formula & symmetry & method & magnitude of the Hg quadrupole coupling constant [MHz] & highest ν$_{NQR}$(Hg) [MHz] \\
\hline
BaHgSn & P6$_3$/mmc, hexagonal & DFT (r2SCAN) & 409 & 205 \\